Calculations on B2 CoFe in Pm-3m, No. 221 with GGA-PBEsol yield a lattice constant a of 2.798 Å, a density of 8.701 g/cm³ and a mean distance to the nearest neighbour of 2.423 Å. Experiment gives it a = 2.855 Å (CsCl type (B2)) and a density of 8.2 g/cm³ (wairauite).
Calculations on AsHgI2N in Amm2, No. 38 (at 1.5 GPa) with rev-vdW-DF2 yield a longest distance from Hg to its first shell of neighbours of 2.127 Å and a change in volume of -9.857 %.
Calculations on GaO4ScZn in R3m, No. 160 (-4.5% uniaxial strain along [11-20], other dimensions held) with GGA-PBE yield a mean distance to the nearest neighbour of 1.960 Å, a shortest distance from Zn to its first shell of neighbours of 1.953 Å and a longest distance from Zn to its first shell of neighbours of 1.986 Å.
Calculations on ordered Sn0.75Ge0.25O in C2/m, No. 12 with rev-vdW-DF2 yield an electron effective mass of 0.30 m_e.
Calculations on cubic potassium manganese fluoride with PBE+U yield a calculated band gap of 4.04 eV.
Calculations on Cl3Ni3P3Te in R3, No. 146 with PBE+D3(BJ) yield a volume of 19.6 Å³/atom.
With GGA-PBE, we obtain for Al2Ga3InN3P3 in P31m, No. 157 a volume of 16.3 Å³/atom.
Calculations on TiTaWN3 in Pm (at 4.5 GPa) with r²SCAN yield a longest distance from Ti to its first shell of neighbours of 2.200 Å and a change in volume of -1.254 %.
With GFN1-xTB (tight binding), we obtain for WMoSe4 in P-6m2 (-1.2% biaxial strain in the (0001) plane) a volume of 18.9 Å³/atom.
Calculations on ordered WS0.25Se1.75 in Pm, No. 6 with PBE+D3(BJ) (remark: doubtful) yield an electron effective mass of 0.45 m_e.
Calculations on ZnPbO2 in P4mm (-1% uniaxial strain along [100]) with rev-vdW-DF2 yield a lattice constant c of 4.076 Å, a density of 7.723 g/cm³, a mean distance to the nearest neighbour of 2.115 Å, a shortest distance from O to its first shell of neighbours of 2.019 Å, a longest distance from O to its first shell of neighbours of 2.048 Å and a mean transverse strain of 0.526 %.
With AM05, we obtain for dicopper antimonide (Cu2Sb) in P4/nmm, No. 129 (-1.5% uniaxial strain along [110]) a density of states within about 0.2 eV of the Fermi level of 0.283 states/eV per atom, an energy relative to the unstrained cell of 1.183 meV/atom and a uniaxial stress, positive in tension of -1.584 GPa.